Simulation summary

compound  space group  functional  result  expt.
delafossite LuAgO2  -  DFT (r2SCAN)  B/G 3.66; speed of longitudinal sound waves 4.48 km s⁻¹; sound velocity v_T (shear mode) 2.00 km s⁻¹; mean sound velocity v_m 2.26 km s⁻¹; Debye temperature 269 K; minimal lattice thermal conductivity (k_min) 0.76 W/(m·K)  -
VPO4  #62  r2SCAN+U  bulk modulus B_0 66 GPa  -
TlGdI4  #2  r2SCAN+rVV10  formation enthalpy -1.28 eV per atom  -
Sr2CuF6  #32  DFT (r2SCAN)  ρ 4.34 g cm⁻³  Sr2CuF6 (P-4b2): density = 4.29 g/cm³ (powder, direct density measurement)